When Al4Pt (R-3m, no. 166) is calculated with PET-OMat-S (machine-learned potential), the Hill shear modulus is 21.81 GPa, the Hill-averaged Young's modulus is 60.82 GPa, the c11 is 102.8 GPa, the c12 is 78.21 GPa, the c13 is 86.45 GPa and the c33 is 200.4 GPa. When Al4CoIr2 (R-3m, no. 166) is calculated with MACE-MPA-0 (machine-learned potential), the Hill shear modulus is 87.83 GPa, the Hill-averaged Young's modulus is 226.4 GPa, the c11 is 311.1 GPa, the c12 is 124.5 GPa, the c13 is 109.2 GPa and the c33 is 303.1 GPa.